Formula; System; Theory; Remark; Result
amorphous SiO2 surface with an OH density of 4.1 nm⁻²; "reaction O-H* + ZrCl4 → O-ZrCl3* + HCl at a full inhibitor layer of (dimethylamino)trimethylsilane (bound by SiMe3(NMe2) + H* → SiC3H9* + C2H7N; 2.8 per nm²), less one molecule per cell,, 1.45 nm² cell, gas at 10 Pa"; transition-state theory on HSE06-D3(BJ)//r2SCAN+rVV10; "not checked against measurements; one patch of a glass that a learned potential made; the slab has a lower form; with estimated vibrations"; "Arrhenius activation energy of the surface reaction starting from the adsorbed state at 250 °C 0.70 eV; log10[k(250 °C)/s⁻¹] for the adsorbed precursor state reacting 6.4; log10(k_−1/s⁻¹) for the reverse step at 250 °C 10.7; −kB d ln k_des/d(1/T) of the gaseous product at 250 °C 0.35 eV; 250 °C desorption rate constant of the gaseous product, as log10(k/s⁻¹) 12.2; log10 of the reactive sticking probability at 250 °C -1.4"
bare (111) face of copper; "reaction Hf(NMe2)4 → C8H23HfN4* + H* (by C-H scission; Hf(NMe2)4 = tetrakis(dimethylamido)hafnium) at a full inhibitor layer of iodoethane (bound by EtI → C2H5* + I*; 2.7 per nm²), 1.48 nm² cell, gas at 10 Pa"; transition-state theory on r2SCAN+rVV10; "not checked against measurements; the inhibitors move aside, over an unknown barrier; with estimated vibrations"; "Arrhenius activation energy of the surface reaction starting from the adsorbed state at 250 °C 0.86 eV; log10 of the frequency factor for reaction of the adsorbed molecule in s⁻¹ at 250 °C 9.9; log10[k(250 °C)/s⁻¹] for the adsorbed precursor state reacting 1.6; log10 of the reactive sticking probability at 250 °C -11.4"
a-Si3N4 with 4.3 NH2/nm² and 4.3 NH/nm²; reaction N-H* + SiH(NMe2)3 → N-SiH(NMe2)2* + HNMe2 (SiH(NMe2)3 = tris(dimethylamino)silane), 1.16 nm² cell, gas at 10 Pa; transition-state theory on rev-vdW-DF2//r2SCAN+rVV10; "this method missed its lab check on sticking probabilities; its edge-sharing tetrahedra may be unusually reactive; one patch of a glass that a learned potential made; the adsorbed and transition states count from slightly different forms of the surface; the slab has a lower form"; "Arrhenius activation energy of the surface reaction starting from the adsorbed state at 250 °C 1.12 eV; log10[k(250 °C)/s⁻¹] for the adsorbed precursor state reacting 0.7"
amorphous HfO2 surface with an OH density of 6.7 nm⁻²; reaction OH* + FC6H4NH2 → C6H5FN* + H2O, 1.19 nm² cell, gas at 10 Pa; transition-state theory on r2SCAN+rVV10; "this method missed its lab check on sticking probabilities; a lower path may exist; one patch of a glass that a learned potential made"; "Arrhenius activation energy of the surface reaction starting from the adsorbed state at 250 °C 0.93 eV; log10 of the frequency factor for reaction of the adsorbed molecule in s⁻¹ at 250 °C 13.1; log10[k(250 °C)/s⁻¹] for the adsorbed precursor state reacting 4.1; log10 of the reactive sticking probability at 250 °C -6.8"
bare (110) face of tungsten; "reaction IMe → C5H7N2* + H* (by C-H scission; IMe = 1,3-dimethylimidazol-2-ylidene), 1.13 nm² cell, gas at 10 Pa"; transition-state theory on r2SCAN+rVV10; this method missed its lab check on sticking probabilities; "Arrhenius activation energy of the surface reaction starting from the adsorbed state at 250 °C 0.90 eV; log10 of the frequency factor for reaction of the adsorbed molecule in s⁻¹ at 250 °C 12.6; log10[k(250 °C)/s⁻¹] for the adsorbed precursor state reacting 3.9; log10(k_−1/s⁻¹) for the reverse step at 250 °C -0.9; log10 of the reactive sticking probability at 250 °C 0.0"
amorphous Al2O3 surface with an OH density of 7.2 nm⁻²; "reaction [C4H9O3P]H* + MoCl5 → [C4H9O3P]MoCl4* + HCl at a full inhibitor layer of butylphosphonic acid (bound by BuPO3H2 + OH* → PC4H10O3* + H2O; 5.4 per nm²), less one molecule per cell,, 1.11 nm² cell, gas at 10 Pa"; transition-state theory on r2SCAN+rVV10; "not checked against measurements; from a constrained structure, not a true saddle; one patch of a glass that a learned potential made; the reference layer relaxed to a lower form; the slab has a lower form; the true top may be higher; with estimated vibrations"; "Arrhenius activation energy of the surface reaction starting from the adsorbed state at 400 °C 0.73 eV; log10 of the frequency factor for reaction of the adsorbed molecule in s⁻¹ at 400 °C 13.2; log10[k(400 °C)/s⁻¹] for the adsorbed precursor state reacting 7.7; log10 of the reactive sticking probability at 400 °C -1.1"